crystal  functional  remark  result
CCHCCH2O adsorbed on Ru(10-11)  rev-vdW-DF2  -  d_min(C–Ru), adsorbate C to surface Ru 1.98 Å; d_min(O–Ru), adsorbate O to surface Ru 2.09 Å; largest C-C bond length inside the adsorbate 1.49 Å; longest carbon-hydrogen bond length in the adsorbate 1.11 Å; intramolecular C–O bond length of the adsorbed species 1.43 Å
reaction NFBr(g) + e⁻ → NF⁺(g) + Br(g) + 2e⁻  CCSD(T)//ωB97X-D3(BJ)  not checked against measurements  0 K thermochemical threshold energy 13.61 eV